First-principles data

Q: What does HSE06 give for La on Hf's site next to Y on Hf's site in monoclinic HfO2 in P21/c (charge -1, spin 1/2, about C1 symmetry, nucleus: Hf with 7 O at 2.03 to 2.30 Å, 4.0 Å from the atom with the most spin) (remark: this charge is never the stable one; the isotropic part lacks core polarization)?
A: The hafnium-177 hyperfine interaction tensor eigenvalue closest to zero is 4.22 MHz, the ¹⁷⁷Hf A-tensor eigenvalue of intermediate magnitude is 4.29 MHz and the ¹⁷⁷Hf principal hyperfine coupling constant (largest in magnitude) is 14.2 MHz.